Calculated properties

NbW2MoTe8 (space group P3m1)
functional: DFT-HSE06
theoretical bandgap energy: 0.00 eV